Crystal	Space group	System	Functional	Result
GaHf4GeB2	No. 187	using the Hf4GaGeC2 cell parameters	WC	near-Fermi-level density of states (DOS, window half-width ≈ 0.2 eV) 0.543 states/eV per atom
RuLa3Mg	No. 221	under biaxial strain of +1% in the (001) plane	MS1	near-Fermi-level density of states (DOS, window half-width ≈ 0.2 eV) 0.919 states/eV per atom; E(ε) − E(0) 1.340 meV per atom; mean in-plane normal stress in the tension-positive convention 0.806 GPa
FeYI	No. 164	using the YGaI cell parameters	HSE06+D3(BJ)	near-Fermi-level density of states (DOS, window half-width ≈ 0.2 eV) 0.257 states/eV per atom; spin polarization near EF -50.57 %; maximum atom-resolved spin moment 2.878 μB
Pd4Pt2La2B	No. 139	-	PBEsol	near-Fermi-level density of states (DOS, window half-width ≈ 0.2 eV) 0.444 states/eV per atom
V4NbCN4	R3m	-	r2SCAN	near-Fermi-level density of states (DOS, window half-width ≈ 0.2 eV) 0.638 states/eV per atom
Pd3S	No. 63	-	r2SCAN	near-Fermi-level density of states (DOS, window half-width ≈ 0.2 eV) 0.341 states/eV per atom
Al2B2N3As	R3m	-	PBEsol	near-Fermi-level density of states (DOS, window half-width ≈ 0.2 eV) 0.084 states/eV per atom
AlBiS	Cmc21	-1% biaxial strain in the (001) plane	r2SCAN	near-Fermi-level density of states (DOS, window half-width ≈ 0.2 eV) 0.122 states/eV per atom; mean in-plane normal stress in the tension-positive convention -0.929 GPa